r2SCAN+rVV10 predicts that an unsupported 6-cation-layer slab model of the rutile (P42/mnm) GeO$_{2}$ (110) surface (2×1 cell, bare, doped with 2 Sc for Ge and 1 O vacancy per 36 Å² cell, dopants in the second cation layer) (remark: not checked against measurements) has a mean effective coordination number of Sc of 5.7, a mean bond length of Sc of 2.024 Å, a mean Bader charge of Sc of 2.12 e, a shortest distance from Sc to Sc of 3.41 Å, a shortest distance from Sc to O vacancy of 3.33 Å and a mean change in the bond vectors far from the dopants of 0.01 Å.